DFT results

Q: What does DD-r2SCAN give for a titanium vacancy in tetragonal strontium titanate (space group I4/mcm) (spin-polarized, total moment 1 μB at charge state -1 and 0 μB at charge state -2, not the lowest-energy structure but a metastable one at charge state -1) (remark: one charge is never the lowest (negative U); depends on the cell's size; the host itself traps this carrier about as well; may include a distortion of the host itself)?
A: The (-1/-2) charge transition level above the VBM is 0.72 eV and the (-1/-2) charge transition level below the CBM is 3.03 eV.

Task: estimate the HISS result for a vacancy of Ge next to interstitial O in diamond-cubic Ge (space group Fd-3m) (net spin 1 μB at charge -1 and 0 μB at charge -2) (remark: such barriers missed their lab check, and real ones can be far lower).
Answer: E_b,n (classical, CC diagram, q = -1 before capture) 0.04 eV, non-radiative electron-capture barrier by Marcus theory, starting from charge state -1 0.03 eV and nonradiative hole capture barrier in the Marcus approximation, charge state -2 before capture 0.70 eV

Q: What does r²SCAN give for an In atom (bonded to 5 O at 2.04 to 2.22 Å) in amorphous In-Zn oxide (In:Zn = 5:1) (defect-free, quenched sample 3) (remark: such values missed their lab check, which had only other elements; a learned potential made the glass)?
A: The ¹¹⁵In quadrupolar coupling constant C_Q is 243 MHz and the η_Q is 0.19.

Q: What does ωB97X-D3(BJ) give for the gas-phase protolysis Al(C2H5)2(NH2) + NH3 → Al(C2H5)(NH2)2 + C2H6?
A: The bond length r(Al–C) (reactant 1, reacting bond) is 1.96 angstrom, the Mayer bond order of the reacting Al-C bond in the first reactant is 1.04, the Hirshfeld charge q_Al in reactant 1 is 0.56 e, the length of the reacting H–N bond in the second reactant is 1.01 angstrom and the Mayer bond order in reactant 2 of the H–N bond involved in the reaction is 1.00.

Q: What does r2SCAN ΔSCF on r2SCAN+rVV10 geometries give for a C atom (bonded to H and 2 C; one of 5 alike) of intact adsorbed aniline on pristine monoclinic ZrO₂(1̄11) (surface coverage 0.75 nm⁻²) (remark: not checked against measurements)?
A: The core-level C 1s binding-energy shift relative to C bonded to H and 2 C in gaseous aniline, a mean over 5 such atoms is 0.12 eV, the initial-state part of the C 1s shift (relative to C bonded to H and 2 C in gaseous aniline, a mean over 5 such atoms) is 1.21 eV and the final-state (screening) part of the C 1s shift (relative to C bonded to H and 2 C in gaseous aniline, a mean over 5 such atoms) is -1.09 eV.

Task: estimate the PBE0-D3(BJ)//ωB97X-D3(BJ) result for the gas-phase dissociative ionization e⁻ + Cr(CO)5(NCMe) → Cr(CO)4(NCMe) + CO⁺ + 2 e⁻ (NCMe: acetonitrile) (remark: not checked against measurements).
Answer: E_th (thermochemical, 0 K) 15.65 eV

Task: estimate the PBEsol ΔSCF on r2SCAN+rVV10 geometries result for a surface O atom (bonded to 5 La; 3.3 Å below the adsorbate-free surface's top heavy atom) beside reacted XeF2 (split into Xe (with no bond to the surface) and 2 × F (on La)) on hydroxylated hexagonal La₂O₃(0001) surface at a coverage of 10.0 OH nm⁻² (surface coverage 0.83 nm⁻²) (remark: its lab check passed, but had no case like this; one of several forms of this termination; the surface is metastable, as it has a lower form; the substrate's O line converged slowly; other products may be lower; a little less sure, as it converged slowly).
Answer: O 1s chemical shift referenced to the substrate's own O 1s line -0.27 eV

Q: What does harmonic transition-state theory on rev-vdW-DF2 give for ZrI₄* + AlH₃* → AlH₃I* + ZrI₃* on the Al-terminated (110) surface of D0₂₃ ZrAl₃ (remark: this method missed its lab check on barriers)?
A: The log₁₀(k_1/s⁻¹), forward step, per site with θ = 1 for each adsorbed reactant, T = 200 °C is 4.3, the log₁₀(k_1/s⁻¹), forward step, per site with θ = 1 for each adsorbed reactant, T = 300 °C is 5.7, the log₁₀(k_1/s⁻¹), forward step, per site with θ = 1 for each adsorbed reactant, T = 400 °C is 6.7 and the log10 of the reverse rate constant in s⁻¹ at 300 °C, per site at unit coverages is 8.8.

Q: What does rev-vdW-DF2 give for Ta on S's site in free-standing monolayer 2H-MoS2?
A: The charge state with the lowest formation energy at midgap E_F is 1 e.

Q: What does HSE06 on r2SCAN+rVV10 geometries give for layered hexagonal (held flat) GaN with Mg on 16.7% of the cation sites and Ti on 16.7% of the cation sites (clamped to the wurtzite phase's (0001) plane at -2% biaxial strain, one quasi-random Ga32Mg8Ti8N48 cell) (remark: not checked against measurements)?
A: The highest occupied level with respect to that of the wurtzite film, using the anions for alignment is 0.29 eV and the conduction band offset (this phase's CBM minus the wurtzite film's, aligned on the anions) is 0.05 eV.

Task: estimate the PBE0-D3(BJ)/SMD//B3LYP-D4 result for aq. ClO⁻ oxidation of SiH(GeH₃)(OH)-GeH₃ (Si-Ge bond, cluster model for SiGe) (single-step oxidation in 1 M etchant, 3 extra water molecules treated explicitly) (remark: this method missed its lab check; the change with temperature is unreliable; only the oxidant's O transfer was searched, and its Cl transfer may be much faster; ωB97M-V's barriers for Ge and SiGe are far above those from measured etch rates).
Answer: per-bond log10 TST rate (rate in s⁻¹) for 1 M etchant at T = 80 °C 4.5

Q: What does r2SCAN ΔSCF give for the O atom (of those within 4 Å) whose 1s level changes most at an O vacancy holding one H (charge -1; with two electrons trapped on metals) in amorphous In-Ga-Zn oxide (In:Ga:Zn = 5:1:6) (remark: not checked against measurements; a learned potential made the glass; without the cell's charged background, about 0.2 eV higher per unit of positive charge; most sites may ionize in a larger cell; some sites aren't minima in HSE06; some sites include a lasting rearrangement of the glass; most sites are probably less stable than at charge +1)?
A: The avg. ΔBE(O 1s) (28 sites, vs. mean O BE of the defect-free film) is -0.30 eV, the ΔBE(O 1s) relative to the O mean in the defect-free film (min of 28 sites) is -1.34 eV and the XPS binding-energy shift of O 1s from the oxygen average in the defect-free film (highest value among 28 sites) is 0.75 eV.